## aqueous [Fe(C4H4O6)(OH)(H2O)3]⁻, distorted trigonal bipyramidal, quintet, ligand bound by 1 carboxyl O, protonated at alcohol O ×2; ligand, in any protonation state: L-tartrate
ωB97M-V/SMD//B3LYP-D4 with no outer waters results
IAO charge on Fe: 1.39 e
ligand IAO charge, L-tartrate: -1.62 e
IAO group charge averaged over the water ligands: 0.00 e
net IAO charge on coordinated hydroxide: -0.76 e
q_IAO(most positive H): 0.420 e
spin population on Fe: 3.75